DFT results

N on Si's site near the interface of SiO2 on Si(001) (model 3) (3.9 Å into the Si from interface 1) was studied in TASK (remark: one site in one model; the same calculation in HSE06 missed its lab check), where its ε(0/-1) − E<sub>VBM</sub>, Si equals 0.51 eV.

B on the Si site near the interface of HfO<sub>2</sub> on Si(001) (0.0 Å into the amorphous HfO2 from interface 1, the upper (001) face of Si against HfO2) was studied in r²SCAN (remark: one site in one model; includes a wider rearrangement of the stack; the same calculation in HSE06 missed its lab check), where its ε(+1/-1) − E<sub>VBM</sub>, Si equals 0.36 eV.

a Si dangling bond (backed by two Si and one O) with P in place of the Si near the interface of HfSiO4 on Si(001) (0.7 Å into the Si from interface 1, the upper (001) face of Si against HfSiO4) was studied in TASK (remark: one site in one model; one charge is only metastable; the same calculation in HSE06 missed its lab check), where its ε(0/-1) − E<sub>VBM</sub>, Si equals 1.23 eV and its ε(0/-2) − E<sub>VBM</sub>, Si equals 1.05 eV.